YSc$_2$GaN$_4$ in I4/mmm
functional: HSE06
computed energy band gap: 1.55 eV

rock-salt potassium iodide
functional: PBEsol
computed energy band gap: 3.71 eV
observed: band gap = 6.3 eV

Hf2InC MAX phase in P63/mmc
functional: PBE
computed energy band gap: 0.00 eV
observed: band gap = 0 eV (211 MAX phase, a metal, no gap)

Ga$_3$As$_2$Sb in Imm2, (010) surface, d$_{slab}$ = 18.8 Å
functional: AM05
computed energy band gap: 0.43 eV